{"compound": "Cd4MgO5", "system": "thin film exposing the (001) face, ~9 Å thick, outermost Cd replaced by Zn", "method": "DFT-PBEsol", "conduction band minimum below the vacuum level [eV]": 5.13}